{"compound": "La2Fe13Si4", "space_group": "C2/m", "method": "GGA-PBE", "net magnetic moment μ [μB per atom]": 1.35}